1. ZrTiO4 (Pmc21): DFT (PBEsol) average volume per atom 12.8 Å³ per atom
2. ZrNb3C3 (R3m), Ti substituting for Zr, 1 in 4: HSE06 hybrid DFT ΔE_sub -0.18 eV
3. FeSO₄ (Pmn2₁, No. 31), (100) slab, 8.9 Å thick: HSE06 hybrid DFT (remark: not the ground state) ionization energy 7.08 eV
4. ordered Ga₀.₅Al₀.₅As₀.₈₇₅Sb₀.₁₂₅ (Cm, No. 8), In incorporated on the Al sublattice (InAl) (site 4 of 4), 1/8 substitution: r2SCAN meta-GGA cell length a 26.67 Å, unit cell dimension b 4.073 Å, c-axis lattice parameter 7.053 Å, average bond length at the dopant site (4 nearest neighbors) 2.602 Å, volumetric strain based on volume per atom 1.359 %
5. AgPt₃La₄ (Pmm2, No. 25), Zn incorporated on the Ag sublattice (ZnAg), 1/4 substitution: BEEF-vdW (remark: doubtful: it includes the strain energy of another functional's geometry) ΔE_sub -0.12 eV
6. TlHCl2 (P21/m): DFT (PBEsol) hole effective mass m_h* harmonically averaged over directions 0.951 m₀
7. InAg₃Ba, slab model of the (100) surface, thickness ≈ 8 Å, Au substituted for the outermost Ag: DFT-LDA electronic density of states near the Fermi level (within about 0.2 eV) 0.475 states/eV per atom
8. AsSeCl (P6₃mc, No. 186), 2D sheet, 5-layer: r²SCAN+D4 (remark: doubtful) WF 7.04 eV
9. Sn2Pt2S7Se (Pm), Cl substituting for S (site 7 of 7), 1 in 14: B1WC calculated maximum gap around the Fermi energy 1.141 eV, calculated energy gap between occupied and unoccupied states 1.141 eV, total spin moment per cell 0.993 μ_B, maximum site-projected spin moment 0.418 μ_B
10. ZnSrSb₂ (Pnma, No. 62), (010) slab, 10.9 Å thick: MGGAC calculated VBM–CBM gap 0.00 eV
11. MoTiC₂ (R3m, No. 160): SOGGA electronic density of states near the Fermi level (within about 0.4 eV) 0.101 states/eV per atom
12. Ni₅CoFeHf₂ (P1̄, No. 2): r2SCAN meta-GGA formation enthalpy -0.37 eV atom⁻¹